Q: What does r²SCAN+U give for Na2FeAlO4 (space group P41, #76)?
A: The magnetization M is 0.00 μ_B/atom.